Calculated properties

GeSi5 (P21/m), (010) surface, 5.8 Å film, hydrogen-capped
functional: r²SCAN+rVV10
electron affinity: 3.23 eV

(100)-oriented Rb$_2$NaMnF$_6$ surface (I4/mmm, No. 139), 8.8 Å thick layer
functional: DFT-HSE06
electron affinity: 3.52 eV

(010)-oriented MgZn$_2$S$_3$ surface (Imm2, No. 44), 11.6 Å thick layer
functional: WC
electron affinity: 3.90 eV

(010)-oriented RaAg$_2$SnS$_4$ surface (I222, No. 23), 7.2 Å thick layer
functional: SCAN+rVV10
electron affinity: 3.99 eV

(010)-oriented Ba$_5$Bi$_2$O$_2$ surface (C2/m, No. 12), 5.5 Å thick layer
functional: HISS
electron affinity: 1.79 eV

(010)-oriented Sr$_2$UCu$_2$S$_5$ surface (C2/m, No. 12), 7.8 Å thick layer
functional: DFT-r2SCAN
electron affinity: 3.92 eV

(11$\bar{2}$0)-oriented BaMgAsH surface (P3m1, No. 156), 9.0 Å thick layer
functional: DFT-r2SCAN
electron affinity: 2.16 eV

ordered AlP$_{0.5}$As$_{0.5}$, (110) slab, thickness ~8 Å, N replacing the outermost As atoms
functional: optB88-vdW
electron affinity: 4.15 eV

(0001)-oriented YAgSSe surface (R$\bar{3}$m, No. 166), 10.9 Å thick layer
functional: DFT-r2SCAN
electron affinity: 4.38 eV

europium(II) molybdate (EuMoO$_4$) (I4$_1$/a, No. 88), (001) surface, 8.6 Å thick layer
functional: DFT-r2SCAN
electron affinity: 3.69 eV

PbSnSe2 (P4/nmm), (100) surface, 8.5 Å film
functional: DFT (LDA)
electron affinity: 4.02 eV

Ga2TeS (P-3m1), sheet, 2 layers
functional: TM
electron affinity: 4.36 eV

(010)-oriented Ga$_2$SeTe$_2$ surface (Cc, No. 9), 7.0 Å thick layer
functional: HISS
electron affinity: 3.75 eV

ordered GeS$_{0.5}$Te$_{0.5}$ (Pmc2$_1$, No. 26), nanosheet, 4 ML
functional: rSCAN
remark: doubtful
electron affinity: 3.56 eV

In2PAs (Cm), (010) surface, 4.2 Å film
functional: DFT (LDA)
electron affinity: 3.68 eV

Cd4ZnSSe4 (R3m), (11-20) surface, 6.3 Å film
functional: DFT-HSE06
electron affinity: 3.78 eV

(001)-oriented rock-salt strontium monosulfide surface, 9.0 Å thick layer
functional: DFT-HSE06
electron affinity: 1.52 eV

ZrSSe (P2/m, No. 10), nanosheet, 2 ML
functional: HSE06+D3
electron affinity: 5.20 eV

(010)-oriented Ba$_3$NF$_3$ surface (P2$_1$/m, No. 11), 8.0 Å thick layer
functional: HISS
electron affinity: 0.93 eV

Na5Cl4Br (C2/m), (010) surface, 6.0 Å film
functional: DFT-PBEsol
electron affinity: 2.04 eV

HfZr2S3Se3 (R3), sheet, 1 layer
functional: r²SCAN+rVV10
remark: doubtful
electron affinity: 5.14 eV

(110)-oriented half-Heusler VRuSb surface (F$\bar{4}$3m, No. 216), 8.4 Å thick layer
functional: HISS
electron affinity: 4.00 eV

Pb2CdS3 (Imm2), (100) surface, 4.2 Å film
functional: r²SCAN+rVV10
electron affinity: 3.25 eV

(010)-oriented Cs$_2$CaClI$_3$ surface (Immm, No. 71), 6.0 Å thick layer
functional: vdW-DF-C09
electron affinity: 1.02 eV

Li2RaSiS4 (I-42m), (100) surface, 13.2 Å film
functional: DFT-PBEsol
electron affinity: 3.24 eV

lanthanum sulfofluoride (LaSF) (P$\bar{6}$m2, No. 187), (11$\bar{2}$0) surface, 12.3 Å thick layer
functional: DFT (LDA)
electron affinity: 3.66 eV

ordered Sn$_{0.625}$Ge$_{0.375}$O (Pmm2, No. 25), nanosheet, layer count 1
functional: DFT-HSE06
electron affinity: 3.14 eV

(110)-oriented Cu$_2$SnS$_2$Se surface (Cmc2$_1$, No. 36), 17.3 Å thick layer
functional: DFT-r2SCAN
electron affinity: 4.90 eV

HRhS2, sheet
functional: vdW-DF3-opt2
electron affinity: 5.04 eV

(11$\bar{2}$0)-oriented Cd$_4$ZnSe$_2$Te$_3$ surface (R3m, No. 160), 8.8 Å thick layer
functional: optPBE-vdW
electron affinity: 4.27 eV

Ag2HgGeS3Se (Cm), (010) surface, 11.9 Å film
functional: DFT-PBEsol
electron affinity: 5.08 eV

silver antimony disulfide (AgSbS$_2$) (Pnma, No. 62), (100) surface, 12.3 Å thick layer
functional: DFT-r2SCAN
electron affinity: 4.84 eV